DFT results

formula, space group, method, remark, result
Zr₃O, R3̄c, r2SCAN+rVV10//rev-vdW-DF2, not checked against measurements, "Δ_fG at T = 200 °C, harmonic, referenced to Zr(s) + O₂(g) at p(O₂) = 1 bar -1.431 eV per atom; Δ_fG at T = 300 °C, harmonic, referenced to Zr(s) + O₂(g) at p(O₂) = 1 bar -1.403 eV per atom; Δ_fG at T = 400 °C, harmonic, referenced to Zr(s) + O₂(g) at p(O₂) = 1 bar -1.375 eV per atom"
copper(I) nitride, Pm3̄m, rev-vdW-DF2, not checked against measurements, "Δ_fG at T = 200 °C, harmonic, referenced to Cu(s) + N₂(g) at p(N₂) = 1 bar 0.349 eV per atom; Δ_fG at T = 300 °C, harmonic, referenced to Cu(s) + N₂(g) at p(N₂) = 1 bar 0.366 eV per atom; Δ_fG at T = 400 °C, harmonic, referenced to Cu(s) + N₂(g) at p(N₂) = 1 bar 0.384 eV per atom"
zinc-blende AlP, F-43m, optB88-vdW//rev-vdW-DF2, not checked against measurements; has imaginary modes, "ΔG_f(200 °C) in the harmonic approximation, relative to solid Al and black P -0.741 eV per atom; ΔG_f(300 °C) in the harmonic approximation, relative to solid Al and black P -0.737 eV per atom; ΔG_f(400 °C) in the harmonic approximation, relative to solid Al and black P -0.732 eV per atom"
nickel(II) oxide, R3̄m, optB88-vdW//rev-vdW-DF2, not checked against measurements; open d shells are described poorly without a U, "Δ_fG at T = 200 °C, harmonic, referenced to Ni(s) + O₂(g) at p(O₂) = 1 bar -0.635 eV per atom; Δ_fG at T = 300 °C, harmonic, referenced to Ni(s) + O₂(g) at p(O₂) = 1 bar -0.592 eV per atom; Δ_fG at T = 400 °C, harmonic, referenced to Ni(s) + O₂(g) at p(O₂) = 1 bar -0.549 eV per atom"
sigma-phase AlTa₂, -, RPBE//rev-vdW-DF2, not checked against measurements, "ΔG_f(200 °C), harmonic approximation -0.227 eV per atom; ΔG_f(300 °C), harmonic approximation -0.222 eV per atom; ΔG_f(400 °C), harmonic approximation -0.217 eV per atom"
CrB-type niobium monoboride, -, optB88-vdW//rev-vdW-DF2, not checked against measurements, "ΔG_f(200 °C), harmonic approximation -0.731 eV per atom; ΔG_f(300 °C), harmonic approximation -0.726 eV per atom; ΔG_f(400 °C), harmonic approximation -0.722 eV per atom"
titanium(IV) chloride, P2₁/c, r2SCAN+rVV10//rev-vdW-DF2, not checked against measurements; has imaginary modes, "Δ_fG at T = 200 °C, harmonic, referenced to Ti(s) + Cl₂(g) at p(Cl₂) = 1 bar -1.603 eV per atom; Δ_fG at T = 300 °C, harmonic, referenced to Ti(s) + Cl₂(g) at p(Cl₂) = 1 bar -1.548 eV per atom; Δ_fG at T = 400 °C, harmonic, referenced to Ti(s) + Cl₂(g) at p(Cl₂) = 1 bar -1.495 eV per atom"
CaF2-type nickel disilicide, -, rev-vdW-DF2, not checked against measurements, "ΔG_f(200 °C), harmonic approximation -0.329 eV per atom; ΔG_f(300 °C), harmonic approximation -0.330 eV per atom; ΔG_f(400 °C), harmonic approximation -0.331 eV per atom"
pentatitanium trisilicide, P6₃/mcm, optB88-vdW//rev-vdW-DF2, not checked against measurements, "ΔG_f(200 °C), harmonic approximation -0.692 eV per atom; ΔG_f(300 °C), harmonic approximation -0.688 eV per atom; ΔG_f(400 °C), harmonic approximation -0.684 eV per atom"
Ta₃O₈, Pmma, optB88-vdW//rev-vdW-DF2, not checked against measurements; open d shells are described poorly without a U, "Δ_fG at T = 200 °C, harmonic, referenced to Ta(s) + O₂(g) at p(O₂) = 1 bar -2.567 eV per atom; Δ_fG at T = 300 °C, harmonic, referenced to Ta(s) + O₂(g) at p(O₂) = 1 bar -2.504 eV per atom; Δ_fG at T = 400 °C, harmonic, referenced to Ta(s) + O₂(g) at p(O₂) = 1 bar -2.441 eV per atom"
Magnéli phase tetratitanium heptoxide, -, optB88-vdW//rev-vdW-DF2, not checked against measurements; open d shells are described poorly without a U, "Δ_fG at T = 200 °C, harmonic, referenced to Ti(s) + O₂(g) at p(O₂) = 1 bar -2.963 eV per atom; Δ_fG at T = 300 °C, harmonic, referenced to Ti(s) + O₂(g) at p(O₂) = 1 bar -2.904 eV per atom; Δ_fG at T = 400 °C, harmonic, referenced to Ti(s) + O₂(g) at p(O₂) = 1 bar -2.846 eV per atom"
Nb4O5, P42/nmc, optB88-vdW//rev-vdW-DF2, not checked against measurements; open d shells are described poorly without a U, "Δ_fG at T = 200 °C, harmonic, referenced to Nb(s) + O₂(g) at p(O₂) = 1 bar -2.130 eV per atom; Δ_fG at T = 300 °C, harmonic, referenced to Nb(s) + O₂(g) at p(O₂) = 1 bar -2.074 eV per atom; Δ_fG at T = 400 °C, harmonic, referenced to Nb(s) + O₂(g) at p(O₂) = 1 bar -2.019 eV per atom"
ε-Cu₁₅Si₄, -, RPBE//rev-vdW-DF2, not checked against measurements, "ΔG_f(200 °C), harmonic approximation -0.082 eV per atom; ΔG_f(300 °C), harmonic approximation -0.086 eV per atom; ΔG_f(400 °C), harmonic approximation -0.089 eV per atom"
AlCu₄, P2₁3, rev-vdW-DF2, not checked against measurements, "ΔG_f(200 °C), harmonic approximation -0.119 eV per atom; ΔG_f(300 °C), harmonic approximation -0.120 eV per atom; ΔG_f(400 °C), harmonic approximation -0.121 eV per atom"
orthorhombic platinum silicide, -, RPBE//rev-vdW-DF2, not checked against measurements, "ΔG_f(200 °C), harmonic approximation -0.655 eV per atom; ΔG_f(300 °C), harmonic approximation -0.656 eV per atom; ΔG_f(400 °C), harmonic approximation -0.658 eV per atom"
Ti3P-type Ta₃Si, -, rev-vdW-DF2, not checked against measurements, "ΔG_f(200 °C), harmonic approximation -0.393 eV per atom; ΔG_f(300 °C), harmonic approximation -0.389 eV per atom; ΔG_f(400 °C), harmonic approximation -0.384 eV per atom"